Simulation summary

| compound | case | theory | remark | quadrupole coupling C_Q of ⁷¹Ga [MHz] |
|---|---|---|---|---|
| amorphous-phase InGaZnO4 | Ga atom (bonded to 4 O; 3.93 Å from the defect) at interstitial H (charge -1; as H on metal; nearest metals Zn at 1.7 Å, Zn at 1.7 Å, Ga at 2.8 Å, Zn at 3.4 Å and Ga at 3.5 Å) | HSE06 on r²SCAN geometries | such values missed their lab check; a learned potential made the glass; usually not the lowest form at this charge; includes a lasting rearrangement of the glass | -15.2 |